Simulation summary

Ga1 Mn1 Si1 (I4/mmm), (110) slab, 8.3 Å film / PBEsol / calculated band gap 0.00 eV
KCl3 (P-1), (001) surface, 22.8 Å film / r2SCAN / calculated band gap 2.73 eV
Au4 In4 Se1 Te7 (Cm) / r2SCAN / calculated band gap 1.31 eV
Ag3 P1 Se4 (Pmn21), (100) slab, 11.8 Å film / HSE12 / calculated band gap 2.18 eV